{"formula": "Au₂ZnGa", "sg": "P4/mmm", "xc": "DFT-r2SCAN", "reflectance at 450 nm [%]": 73, "reflectance at 550 nm [%]": 76, "reflectance at 633 nm [%]": 78, "reflectance at 650 nm [%]": 78}
{"formula": "NaH₂SeI", "sg": "Pmma", "xc": "r2SCAN+rVV10", "conduction-band effective mass along c [mₑ]": 0.28, "me*[010] [mₑ]": 0.33, "electron m* (∥ a) [mₑ]": 0.53}
{"formula": "gallium(III) telluride (Ga₂Te₃)", "sg": "Imm2", "lab value": "Ga2Te3 (sphalerite, F-43m): density = 5.75 g/cm³", "xc": "r2SCAN+rVV10", "shear modulus μ [GPa]": 19.0, "Young's modulus E [GPa]": 47.1, "Poisson coefficient": 0.24, "mass per unit volume [g/cm3]": 5.54, "bulk modulus B [GPa]": 29.7, "AU": 1.1}
{"formula": "Sr3Ta4O12F2", "sg": "R-3m", "xc": "r2SCAN shifted to the HSE06 gap", "photon energy at which the direct absorption coefficient reaches 1 μm⁻¹ [eV]": 5.35, "computed offset of the absorption onset above the band gap [eV]": 0.39, "photon energy at which the direct absorption coefficient reaches 10 μm⁻¹ [eV]": 5.81, "α_direct at λ = 589 nm [per μm]": 0.00, "ideal solar conversion efficiency of a 0.5 micron thick PV cell without phonon-assisted absorption [%]": 0.0}
{"formula": "MnBPO₄(OH)₂", "sg": "P3₂21", "xc": "r2SCAN+U", "effective density of states in the valence band at 300 K [cm⁻³]": 8.7e+20, "splitting between the top valence band and the next same-spin band [eV]": 0.00, "ΔE to VB top of opposite spin [eV]": 0.13}
{"formula": "LaPtAu4", "sg": "R3m", "xc": "DFT-r2SCAN", "⟨V_Bader⟩(La) [Å³]": 19.5, "⟨V_Bader⟩(Pt) [Å³]": 19.7, "⟨V_Bader⟩(Au) [Å³]": 20.0}
{"formula": "Sr₅Mg₄Al", "sg": "P4/mmm", "xc": "DFT-r2SCAN", "bare intraband plasma frequency ħω_p [eV]": 4.00, "minimum Drude plasma frequency over polarization directions [eV]": 3.59, "ħω of the lowest plasmon [eV]": 8.65, "plasmonic quality factor −ε1/ε2 at 633 nm": 0.32, "total solar absorptance of an opaque surface [%]": 35, "T_vis of a 10 nm film [%]": 37}
{"formula": "Zr₁₀Ge₇", "sg": "P3̄1m", "xc": "DFT-r2SCAN", "⟨V_Bader⟩(Zr) [Å³]": 16.1, "⟨V_Bader⟩(Ge) [Å³]": 24.5}
{"formula": "Zr₆FeNi", "sg": "Amm2", "xc": "DFT-r2SCAN", "Vzz at the Fe nucleus [×10²¹ V/m²]": 4.48, "η of the EFG at Fe": 0.45, "Vzz at the Ni nucleus [×10²¹ V/m²]": 6.51, "η of the EFG at Ni": 0.31, "Ni quadrupolar coupling magnitude [MHz]": 25.5, "highest-frequency Ni NQR line [MHz]": 12.9}
{"formula": "MgMnAu2", "sg": "P4/mmm", "xc": "DFT-r2SCAN", "V/N [Å³ per atom]": 17.0}
{"formula": "Y₆O₅F₈", "sg": "P1", "xc": "DFT-r2SCAN", "electron DOS mass mde [mₑ]": 0.87, "Nc at 300 K [cm⁻³]": 2.1e+19, "energy of the next conduction band above the lowest one [eV]": 0.40, "valence-band hole effective mass [mₑ]": 2.2, "hole DOS effective mass [mₑ]": 8.6, "effective density of states in the valence band at 300 K [cm⁻³]": 6.3e+20}
{"formula": "Sr₃Ir₃Zn", "sg": "Cmcm", "xc": "DFT-r2SCAN", "magnetization M [μ_B/atom]": 0.03}
{"formula": "Bi₂NpMoO₈", "sg": "Cmmm", "xc": "DFT-r2SCAN", "NN Mo–O separation [Å]": 1.86, "NN Np–O separation [Å]": 2.22, "NN Bi–O separation [Å]": 2.25}
{"formula": "ZrTiSbP", "sg": "P63mc", "xc": "DFT-r2SCAN", "Ti quadrupolar coupling magnitude [MHz]": 7.28, "highest-frequency Ti NQR line [MHz]": 1.56, "Vzz at the Sb nucleus [×10²¹ V/m²]": -6.77, "η of the EFG at Sb": 0.00, "Sb quadrupolar coupling magnitude [MHz]": 88.9, "highest-frequency Sb NQR line [MHz]": 26.7}
{"formula": "Cs₃BiPu₂Te₆", "sg": "C2/m", "xc": "r2SCAN+rVV10", "cesium 5p occupation number per atom": 6.0, "Cs 5p-band center vs. VBM (occupied states) [eV]": -8.80, "bismuth 6s occupation number per atom": 2.0, "Bi 6s-band center vs. VBM (occupied states) [eV]": -10.54, "bismuth 6p occupation number per atom": 2.4, "plutonium 6d occupation number per atom": 2.0}
{"formula": "Zr₆RuSi₂", "sg": "P6̄2m", "xc": "DFT-r2SCAN", "density of states at the Fermi energy [per eV per atom]": 1.13}